With r2SCAN meta-GGA, we obtain for CuTiB (space group Cmcm, #63) (-1.5% equibiaxial strain in (001)) a maximum first-shell bond length around boron of 1.761 angstrom and a strain perpendicular to the (001) plane of 0.878 %. Calculations on Hf3BN2 (space group Immm, #71) with r2SCAN meta-GGA yield a maximum first-shell bond length around boron of 2.325 angstrom. With r2SCAN+rVV10, we obtain for B4P3N (space group Imm2, #44) (+3% equibiaxial strain in (010)) a maximum first-shell bond length around boron of 1.865 angstrom and a strain perpendicular to the (010) plane of 0.324 %. Calculations on Ca2Co2BSi (space group Immm) with r2SCAN meta-GGA yield a maximum first-shell bond length around boron of 1.813 angstrom. With r2SCAN+rVV10, we obtain for boron nitride (space group Fmm2, #42) (-1% equibiaxial strain in (010)) a maximum first-shell bond length around boron of 1.430 angstrom and a strain perpendicular to the (010) plane of -0.124 %. With r2SCAN meta-GGA, we obtain for B3N2P (space group Imm2, #44) (-1% equibiaxial strain in (100)) a maximum first-shell bond length around boron of 1.664 angstrom and a strain perpendicular to the (100) plane of 0.283 %. Calculations on SrBiBS4 (space group C2/m) (+1.2% biaxial strain in the (100) plane) with r2SCAN meta-GGA yield a maximum first-shell bond length around boron of 1.807 angstrom and a strain perpendicular to the (100) plane of -0.780 %. Calculations on AlB2P2As (space group Imm2, #44) (pressurized to 7.5 GPa) with HSE06 hybrid DFT yield a maximum first-shell bond length around boron of 2.047 angstrom and a ΔV/V_0 of -5.134 %.